* atomic hydrogen on Rh(111), H adlayer at 14.2 at./nm² (8 at./cell), energetically preferred site of the most weakly held atom, rest of the layer still on the surface: rev-vdW-DF2 H vib. freq. (fixed host, min. of 3 modes) 809 cm⁻¹, wavenumber ν̃ of the second highest of three localised hydrogen vibrations in a static lattice 810 cm⁻¹, H local vibrational mode (LVM) frequency, highest of three, host frozen 1142 cm⁻¹
* TS for inward diffusion of H at Ir(111), 1.7 hydrogen atoms nm⁻², on the path linking the energetically preferred surface and subsurface (to 2.15 Å depth) positions: rev-vdW-DF2 smaller of the two hydrogen normal-mode frequencies transverse to the reaction path with the host immobilized 1075 cm⁻¹, higher frequency of the two H modes orthogonal to the reaction coordinate in a rigid host 1706 cm⁻¹